1. MgZnO₂ in P3̄m1, No. 164, uniaxial [112̄0] strain of -2.4%: r²SCAN hole mass (harmonic mean over directions) 1.253 m_e, energy relative to the unstrained cell 4.837 meV/atom, uniaxial stress, positive in tension -6.917 GPa
2. NaAgCl₂ in P3̄m1, No. 164: GGA-PBE (remark: doubtful) hole mass (harmonic mean over directions) 1.542 m_e
3. CsPbI3 in P4/mbm, -2% biaxial strain in the (001) plane: GGA-PBE hole mass (harmonic mean over directions) 0.245 m_e, energy relative to the unstrained cell 3.711 meV/atom, mean in-plane stress, positive in tension -0.602 GPa
4. LaYLu₂O₆ in Pm, No. 6, uniaxial [100] strain of -1%: revPBE hole mass (harmonic mean over directions) 1.127 m_e
5. HgIn₂As₂Br₂ in C2, No. 5: GGA-PBE (remark: doubtful) hole mass (harmonic mean over directions) 1.126 m_e
6. AgCuCl₂ in P4̄m2, No. 115: PBE+D3(BJ) hole mass (harmonic mean over directions) 2.721 m_e
7. proustite (silver thioarsenite), -3.6% (0001) biaxial strain: TPSS hole mass (harmonic mean over directions) 0.562 m_e
8. MgZnSi₂N₄ in P2₁, No. 4: GLLB-SC (remark: doubtful) hole mass (harmonic mean over directions) 1.506 m_e
9. LuPO₄ (lutetium phosphate) in P6₂22, No. 180, cell parameters taken from CePO₄: GGA-PBEsol hole mass (harmonic mean over directions) 3.508 m_e
10. AlB₅P₆ in Amm2, No. 38: PBE+D3(BJ) (remark: doubtful) hole mass (harmonic mean over directions) 0.540 m_e
11. GaAlO₃ in R3c, No. 161, uniaxial [0001] strain of +3%: GGA-PBEsol hole mass (harmonic mean over directions) 1.415 m_e, energy relative to the unstrained cell 8.433 meV/atom, uniaxial stress, positive in tension 10.19 GPa
12. ZrGeO₄ (zirconium germanate) in P4̄m2, No. 115: GGA-PBEsol (remark: doubtful) hole mass (harmonic mean over directions) 1.535 m_e
13. Zr₂SnPtS₈ in C2/m, No. 12, +2.4% (100) biaxial strain: GGA-PBE (remark: doubtful) hole mass (harmonic mean over directions) 0.943 m_e
14. anti-CdCl2-type caesium oxide, 4 GPa: r²SCAN hole mass (harmonic mean over directions) 1.361 m_e
15. SnGeSb₄Te₈, nanosheet, uniaxial ε = +2% along the shortest lattice translation: rev-vdW-DF2 hole mass (harmonic mean over directions) 0.434 m_e
16. ZnSe (zinc selenide) in R3m, No. 160, +1.5% equibiaxial strain in (0001), other strain components zero: GGA-PBEsol hole mass (harmonic mean over directions) 0.227 m_e, energy relative to the unstrained cell 4.326 meV/atom, mean in-plane stress, positive in tension 2.188 GPa [experimental value: unstrained ZnSe (zincblende, F-43m): hole mass = 0.6 m_e (300 K)]